DFT results

r2SCAN+rVV10//rev-vdW-DF2 gives Mo(321): SiH3OC(CH3)(CHC(CH3)(O))* -> SiH2OC(CH3)(CHC(CH3)(O))* + H* (remark: the same calculation in rev-vdW-DF2 missed its lab check; a lower, chelated state may have been missed; it probably has a faster way to split) an activation barrier from the adsorbed reactant of 0.22 eV.

r2SCAN+rVV10//rev-vdW-DF2 predicts that bond scission in adsorbed H2O2 to give 2 OH* on Cu(111) (remark: the same calculation in rev-vdW-DF2 missed its lab check) has an activation barrier from the adsorbed reactant of 0.05 eV and an energy of the transition state relative to the gas-phase reactant of -0.49 eV.

r2SCAN+rVV10//rev-vdW-DF2 gives CH3N(C)CH2CNCH3* dissociation to CH3N(C)CH2CNCH2* + H* at the (0001) surface of cobalt (remark: the same calculation in rev-vdW-DF2 missed its lab check; its magnetic state may differ from rev-vdW-DF2's) an activation barrier from the adsorbed reactant of 1.32 eV.

r2SCAN+rVV10//rev-vdW-DF2 predicts that the reaction SiN(CH3)2* → N(CH3)2* + Si* on Si/Ti-terminated C54-TiSi2(131) (axes a < b < c) (remark: the same calculation in rev-vdW-DF2 missed its lab check) has an activation barrier from the adsorbed reactant of 0.41 eV.

rev-vdW-DF2 gives the reaction Ru(CH3)Cp(CO)* → Ru(CH3)(CO)* + (Cp)* on Ru(0001) (remark: this method missed its lab check; DFT didn't follow the whole path) an activation barrier from the adsorbed reactant of 0.60 eV.

rev-vdW-DF2 gives cyclo[C(CH2CH3)(SiI)CHCHCHCH]* ⟶ cyclo[C(CH2CH3)(Si)CHCHCHCH]* + I* on NiSi2(111) with Si termination (remark: this method missed its lab check) an activation barrier from the adsorbed reactant of 0.16 eV.

optB88-vdW//rev-vdW-DF2 gives the elementary step CH2OH* + * → CH2* + OH* on Pt(111) (remark: the same calculation in rev-vdW-DF2 missed its lab check) an activation barrier from the adsorbed reactant of 1.39 eV.

RPBE//rev-vdW-DF2 predicts that AlHI2* dissociation to AlI2* + H* on the CoAl(110) surface exposing both Al and Co (remark: an adsorbate has partly split; only an estimate, as no saddle converged) has an activation barrier from the adsorbed reactant of 0.02 eV.

rev-vdW-DF2 predicts that the reaction CoCp(CO)* → Co(Cp)* + CO* on Si-terminated CoSi2(111) (remark: this method missed its lab check) has an activation barrier from the adsorbed reactant of 0.52 eV.

optB88-vdW//rev-vdW-DF2 gives the reaction Al(N(CH3)2)(hfac)* → Al(hfac)* + N(CH3)2* on Al-terminated θ-CuAl2(001) (hfac: hexafluoroacetylacetonate) (remark: the same calculation in rev-vdW-DF2 missed its lab check; the barrier may be far too high, as the path may not begin at the reactant's lowest pose) an activation barrier from the adsorbed reactant of 1.42 eV.

optB88-vdW//rev-vdW-DF2 gives ring opening of adsorbed cyclo[C(C)CCHCHCH] to adsorbed CHCHCHC(C)C on the mixed Ni/Si-terminated NiSi(111) surface (remark: the same calculation in rev-vdW-DF2 missed its lab check; the surface itself rearranges) an activation barrier from the adsorbed reactant of 1.73 eV.

r2SCAN+rVV10//rev-vdW-DF2 predicts that the reaction Ir(C2H4)2(acac)* → Ir(CH3C(O)CC(CH3)O)(C2H4)2* + H* on Ir(111) (acac: acetylacetonate) (remark: the same calculation in rev-vdW-DF2 missed its lab check; it probably has a faster way to split) has an activation barrier from the adsorbed reactant of 0.67 eV and an energy of the transition state relative to the gas-phase reactant of -2.38 eV.

r2SCAN+rVV10//rev-vdW-DF2 gives COOH* dissociation to CO* + OH* on Mo3Si(110)-Si (remark: the same calculation in rev-vdW-DF2 missed its lab check; the saddle is mainly another motion than the bond's breaking) an activation barrier from the adsorbed reactant of 0.71 eV.

optB88-vdW//rev-vdW-DF2 predicts that Al–acac bond cleavage (Al(acac)* → Al* + acac*) on the Rh(211) facet (acac: acetylacetonate) (remark: the same calculation in rev-vdW-DF2 missed its lab check) has an activation barrier from the adsorbed reactant of 1.70 eV.

rev-vdW-DF2 gives SiBr3N(CH3)2* dissociation to N(CH3)2* + SiBr3* on NbSi2(10-12)-Si (remark: this method missed its lab check) an activation barrier from the adsorbed reactant of 1.01 eV and an energy of the transition state relative to the gas-phase reactant of 0.23 eV.

RPBE//rev-vdW-DF2 predicts that the reaction Al(CH3CH(CH2)CH3)3* → Al(CH3CH(CH2)CH3)2* + CH3CH(CH2)CH3* on Al-terminated RuAl(100) (remark: the reactant is unbound in this method, so this means little) has an activation barrier from the adsorbed reactant of 0.20 eV.